Calculated properties

* AgPbSm in P6<sub>3</sub>mc: DFT-r2SCAN average volume per atom 26.8 Å³/atom
* AgAuLa<sub>6</sub>O<sub>12</sub> in C2/m, (001)-plane biaxial strain: -4.5%: DFT-r2SCAN average volume per atom 14.9 Å³/atom
* RhNi7 in Fm-3m, -0.8% biaxial strain in the (001) plane: DFT (LDA) average volume per atom 10.5 Å³/atom
* CSi<sub>4</sub> in I4<sub>1</sub>/amd: DFT-HSE06 average volume per atom 15.7 Å³/atom
* Co<sub>5</sub>Fe<sub>5</sub>NiPt in Imm2, (001)-plane biaxial strain: +0.5%: DFT-PBEsol average volume per atom 11.3 Å³/atom
* WCu4 in I4/m: SevenNet-l3i5 (machine-learned potential) average volume per atom 12.6 Å³/atom
* Nb<sub>3</sub>Ni<sub>4</sub> in I4/mmm, (110)-plane biaxial strain: +0.75%: DFT-PBEsol average volume per atom 13.7 Å³/atom
* Al<sub>4</sub>Ge<sub>2</sub>NiY in R-3m: DFT-PBEsol average volume per atom 18.2 Å³/atom